Simulation summary

With r²SCAN+rVV10, we obtain for a bilayer of BiTeBr (Te-Bi-Br from the bottom) sliding from AbC AcB to AbC BaC stacking (stacking sequence read from the bottom up, capital letters denote anions) a lattice constant (fixed at the lone layer's) of 4.276 Å. Calculations on O_i in the interfacial region of HfO2 on Si(001) (0.7 Å into the Si from interface 1, the upper (001) face of Si against HfO2, bonded to 2 Hf + 1 Si at charge 0, bonded to 3 Hf at charge -2) with HSE06 hybrid DFT (remark: one site in one model; includes a wider rearrangement of the stack; its rebonding leaves an atom further out short of a bond; the defect moves or rebonds away from this site; not converged with the cell's size; its depth differs with its charge; this method missed its lab check) yield an effective correlation energy U (charge -1) of -2.22 eV. With rev-vdW-DF2, we obtain for NH2 adsorbed on Ir(111) precovered with 2.9 CH2CHCH2 per nm² (1.03 nm² cell) a shortest bond from adsorbate N to surface Ir of 2.10 Å and a N-H bond length within the adsorbate of 1.02 Å. With DFT (PBEsol), we obtain for B atom adsorption on the (110) surface of Mo in Im-3m (stepped (5 4 -1) surface without reconstruction, 11.5 Å terraces, step edges parallel to [1-11], one B for every 8.1 Å of step, at the terrace center and 4-fold coordinated by terrace Mo) (remark: converged only to about 0.04 eV) a change in the work function from the clean surface's of 0.16 eV. Calculations on the band of the in-plane vibration of H bonded to three Rh (the higher in wavenumber of 2 such; one mode per cell) at the reacting site before the step Cl* + H* → HCl (earlier: HCl dissociates at a bond to H) on bare Rh(111) (1.0 nm² cell) with DFT (PBEsol) (remark: such values missed their lab check in r2SCAN+rVV10) yield a harmonic wavenumber of 821 cm-1. Calculations on a •Si≡SiO2 dangling-bond center close to the interface between SiO2 and (110)-oriented Si0.75Ge0.25 biaxially strained to Si (1.4 Å into the amorphous SiO2 from interface 1, total charge 0, reaction: Si-H + HCl → Si-Cl + H2) with r²SCAN+rVV10 (remark: one path at one site in one model; not checked against measurements) yield an energy of the initial state relative to the neutral passivated site alone and HCl in the gas of 0.03 eV, an energy of the transition state relative to the neutral passivated site alone and HCl in the gas of 1.30 eV and a reaction energy from separated reactants to separated products of -0.65 eV. With HSE06 ΔSCF, we obtain for an As atom (bonded to 2 Ga at 2.40 to 2.42 Å and 1 Al at 2.68 Å; 0.0 Å from the defect's centre; 0.7 Å into the GaAs from the interface) at an As dangling bond (backed by two Ga and one Al) (charge -1; 0.7 Å into the GaAs from the interface) in a stack of Al2O3 on As-terminated GaAs(001) (remark: atoms' shifts narrowly missed their lab check; one small model of the interface) a core-level As 3d binding-energy shift (relative to the mean line inside the GaAs without the defect) of -1.10 eV. Calculations on the recoil ejection of GeO from the surface of bare p(2×2) buckled-dimer (100) surface of germanium modified by adding 0.8 oxygen atoms per square nanometer (kick along the outward normal to the group GeO as a whole with ligands that it shared with its neighbours, which has 2 Ge-Ge and 1 O-Ge bonds to the surface and whose Ge lies 0.07 Å below the highest atom, 1.28 nm² cell at 0 K) with HSE06 on r²SCAN geometries (remark: the same calculation in r2SCAN missed its lab check on differences between elements' cohesive energies) yield a frozen-atom removal energy (to take neutral GeO far away with every atom frozen) of 4.62 eV. Calculations on the gas-phase oxidative addition of PH3 to Ni(CO)3 to form NiH(PH2)(CO)3 with CCSD(T)//ωB97X-D3(BJ) (remark: the same calculation in ωB97M-V missed its lab check on transition metals' reaction enthalpies; a large T1 diagnostic; a species has a lower, rearranged form) yield a reaction enthalpy at 298 K of 30.5 kJ/mol. Calculations on sphalerite-structure GaN:(Be,Ge) with 16.7 at.% Be and 16.7 at.% Ge relative to all cations (zero stress, one Ga32Be8Ge8N48 special quasirandom structure (SQS)) with r²SCAN+rVV10 (remark: not checked against measurements) yield an energy relative to the wurtzite phase of -12.3 meV per formula unit. Calculations on C on N's site in Al7BN8 in Cm (an ordered alloy, on the 2a site with 1 B + 3 Al neighbours at a mean 1.83 Å) with r2SCAN meta-GGA yield a unpaired electrons (charge +5) of 0.0. Calculations on a slab model of the monoclinic ZrO2 (001) surface (P21/c, free-standing, 6 cation layers) (2×1 cell, bare, 2 La_Zr + 1 V_O per 54 Å² cell, dopants in the second cation layer) with LDA on r²SCAN+rVV10 geometries (remark: not checked against measurements; includes a lasting rearrangement of the host) yield a solution energy (taking up hexagonal La2O3 and giving off monoclinic ZrO2) of -0.317 eV per La and a change on doping in the vacuum-level step (face near the dopants minus far face) of -0.46 eV. With DFT (PBEsol), we obtain for a lone Hf adatom at a square-microfaceted A step on Os(0001) (remark: the same calculation in r2SCAN+rVV10 missed its lab check on metal adatoms) an adsorption energy at the step's foot, from the free atom (negative if bound) of -9.180 eV. With HSE06 hybrid DFT, we obtain for an N dangling bond (backed by two Si) with added H near the interface of Si3N4 on the polar faces of Al0.25Ga0.75N (5.4 Å into the a-Si3N4 layer from interface 1 with the (0001) metal face of Al0.25Ga0.75N) (remark: one site in one model) a net spin moment (charge state 0) of 0.00 μB. With r2SCAN meta-GGA, we obtain for the Y–B complex (Y_Hf–B_Si) in zircon-type HfSiO4 (charge state 0) (remark: such values missed their lab check) an initial-state O 1s binding-energy shift from the perfect crystal (mean over 2 atoms 3.0 Å from the defect's centre) of -0.46 eV, an initial-state O 1s binding-energy shift from the perfect crystal (one atom 3.9 Å from the defect's centre) of -0.37 eV, an initial-state O 1s binding-energy shift from the perfect crystal (one atom 4.1 Å from the defect's centre) of -0.33 eV, an initial-state Si 2p binding-energy shift from the perfect crystal (one atom 4.3 Å from the defect's centre) of -0.08 eV and an initial-state O 1s binding-energy shift from the perfect crystal (one atom 4.7 Å from the defect's centre) of 0.36 eV. With r²SCAN ΔSCF on HSE06 geometries, we obtain for a Ga atom (bonded to 1 H at 1.81 Å and 4 N at 1.97 to 2.02 Å; bonded to the added H; 4.0 Å into the GaN from the interface at the N face (000-1) of GaN) at interstitial H (charge -1; 4.7 Å into the GaN from the interface at the N face (000-1) of GaN) in a stack of Si3N4 on the polar faces of GaN (remark: atoms' shifts narrowly missed their lab check; one small model of the interface) a core-level Ga 2p binding-energy shift (relative to the mean line inside the GaN without the defect) of -0.65 eV. With TASK on r²SCAN+rVV10 geometries, we obtain for heavily Sn-doped γ-InSe (R3m), [Sn] = 5.3×10²⁰ cm⁻³ (3.12% of In sites) (bulk layered crystal, periodic array of neutral dopants, site beside 3 Se and 1 In (in its layer's upper half, along z), at the undoped r2SCAN+rVV10 lattice, site symmetry m, no spin-orbit coupling) (remark: not checked against measurements; another form is close in energy, and other methods may prefer it) a shift of the valence band edge on doping (aligned at the host's cores) of -0.020 eV, a spectral weight kept by the valence band edge of 98 %, a share of the valence band edge on Sn of 0.6 % and a spin splitting of the valence band edge (minority minus majority) of 0.013 eV. Calculations on the etch reaction CaO(s) + 2 HCl(g) + TMEDA(g) → CaCl2(TMEDA)(g) + H2O(g) (TMEDA = tetramethylethylenediamine) of bulk CaO crystal in Fm-3m with RPBE//r²SCAN+rVV10 (remark: only r2SCAN+rVV10 has a lab check's verdict) yield an overall reaction energy per atom removed of -1.38 eV. With HSE06+rVV10 on r²SCAN+rVV10 geometries, we obtain for Y adatom on suspended single-layer 1H-MoS2 with a single Re_Mo substitution (relaxed adsorbed position, 81 atoms per periodic cell of the sheet) a highest filled level relative to the vacuum (on the atom's side) of -4.47 eV and a lowest empty level relative to the vacuum (on the atom's side) of -3.54 eV. Calculations on [Sc(C2H4NO2)(OH)(H2O)4]⁺ in aqueous solution (pentagonal bipyramidal, singlet, ligand bound by 1 amine N and 1 carboxyl O; ligand, in any protonation state: glycinate) with ωB97M-V/SMD//B3LYP-D4 with no outer waters yield a HOMO energy of -10.177 eV, a LUMO energy (may be a diffuse state) of 0.424 eV, a continuum solvation energy of -460.6 kJ/mol and a dipole moment (about the center of mass) of 22.91 D. Calculations on the splitting of Al(CH3)3* into Al(CH3)2* and CH3* on the aluminum-terminated (100) face of RuAl already carrying 13.0 adsorbed fluorine atoms per square nanometer (simulation cell of 1.07 nm² in the surface plane) with r²SCAN+rVV10//rev-vdW-DF2 (remark: the same calculation in rev-vdW-DF2 missed its lab check on clean surfaces' barriers; the surface itself rearranges; the layer rearranges into a higher form than its reference, and a lower one may exist; an earlier saddle may be higher; it binds differently on the clean surface) yield an energy of the transition state less that on the clean surface, both relative to the gas of -0.56 eV. With RPBE, we obtain for the Mo vacancy on Mo/Si-terminated C11b MoSi2(103) (ideal cut) (remark: not checked against measurements; uses lower magnetic states in which it wasn't relaxed; this ideal face wouldn't be stable in equilibrium; may not be converged with the cell's size) an effective formation energy (against the bulk, stoichiometric crystal at 300 °C) of -0.34 eV. With HSEsol, we obtain for the Si–Ga complex (Si_Ge–Ga_Ge) in tetragonal GeO2 (lowest-energy structure taken separately for each charge) (remark: the supercell may bias an open shell's anisotropy; not checked against measurements) a slope of the formation energy with tensile biaxial strain in the (001) plane (charge 0) of 10 meV/% and a slope of the formation energy with tensile strain under uniaxial stress along [100] (charge 0) of 3 meV/%. With one-shot HSE06 on r²SCAN+rVV10 orbitals and geometries, we obtain for a free-standing (101) film of 5 cation layers cut from tetragonal (P42/nmc) Hf0.5Zr0.5O2 (indexed on a 3.6 × 3.6 × 5.2 Å cell, Hf and Zr in alternate planes, with 1 × (O added as a peroxide) on each face per 45 Å² cell) (remark: not checked against measurements; the bare film is only metastable) an energy change from the bare film (per O added as a peroxide, taking up O2, negative if favorable) of 0.010 eV and a change in ionisation energy from the bare film (from the bulk band edge, mean of both faces) of 0.61 eV. Calculations on substitutional Co on the La site (Co_La) in A-type La2O3 (spin state with total moment 3 μB for defect charge -1 and 2 μB for defect charge -2, metastable form of the defect at charge -2) with r2SCAN meta-GGA (remark: it has rearranged away from the named sites; the host also self-traps holes; such energies were too low in their lab check) yield a vertical emission energy if radiative (hole capture at charge -2) of 1.75 eV. With HSE06-D3(BJ)//r²SCAN+rVV10, we obtain for the etch step *Ga + *AsH2 + HBr(g) → *Ga-Br + AsH3(g) (HBr turning AsH2 into AsH3; once the site has reacted with 2 HBr) on GaAs(110) (clean surface) (periodic slab with a lateral area of 1.35 nm²) (remark: not checked against measurements; a better way to the gas may need less; the barrier may be largely the molecule's release from another site) an overall barrier (largest rise from any state to a later one, desorption included) of 1.22 eV. Calculations on the Ge_Cu-O_i pair in Cu in Fm-3m (supercell with 108 lattice sites) with r2SCAN meta-GGA yield a Ge-O distance (in the most stable configuration found) of 4.02 Å. Calculations on the band of the Si-O stretch of O bonded to Mg and Si (the higher in wavenumber of 2 such; one mode per cell) at the reacting site before the step Mg-O-H* + Hf(NMe2)4 → Mg-O-Hf(NMe2)3* + HNMe2 (earlier: MgCp2 binds at O-H and loses Cp as CpH, then H2O replaces the grafted group's Cp with OH, releasing CpH) on SiO2(101) (α-cristobalite, 4.9 single silanols/nm²) (lateral cell size 1.6 nm²) with DFT (PBEsol) (remark: not checked against measurements; other bonds also changed, which the equation doesn't show) yield an infrared intensity (per cell, field normal to the surface) of 250 km/mol. With binary-encounter-Bethe (BEB) theory on Hartree-Fock orbitals with an ωB97M-V threshold, we obtain for gaseous Ti(NH2)(NMe2)2 (name: amidobis(dimethylamido)titanium) (remark: not checked against measurements) a total electron-impact ionization cross section at 8 eV of 0.197 Å², a total electron-impact ionization cross section at 10 eV of 0.628 Å² and a total electron-impact ionization cross section at 12 eV of 1.56 Å². With r²SCAN+rVV10, we obtain for initially bare monoclinic ZrO2(-111), after adsorbing 10.5 HBr per nm² (1.33 nm² cell) (remark: a rebuilt layer, which a real surface needn't reach) a mean Bader charge before the modification (surface O bonded to 1 H of the added atoms) of -1.36 e and a mean Bader charge after the modification (surface O bonded to 1 H of the added atoms) of -1.35 e. Calculations on interstitial N next to a vacancy of Al in Al5W in P6322 (vacancy on the 6g Al site) with DFT (PBEsol) (remark: not checked against measurements; probably only metastable against splitting into two defects) yield a formation energy relative to that of N's most stable site (extreme Al-rich limit, where a native defect costs no energy) of 2.10 eV, a formation energy relative to that of N's most stable site (extreme W-rich limit, where a native defect costs no energy) of 1.61 eV and a formation energy relative to that of N's most stable site (chemical potentials midway between their two extremes) of 1.86 eV. Calculations on a C atom (in C6H14N; bonded to 3 H and C; one of 4 alike) of the adsorbed product of the step SiH3(NiPr2) → SiH3* + NiPr2* on bare, unpassivated (100) TiN (surface concentration Γ = 0.86 nm⁻²) with RPBE ΔSCF on r²SCAN+rVV10 geometries (remark: not checked against measurements; the product may have lower forms; the hole is probably overscreened in this small cell) yield a core-level C 1s binding-energy shift (relative to C bonded to 3 H and C in gaseous SiH3(NiPr2), after adding the adsorbate-free surface's work function) of -2.34 eV.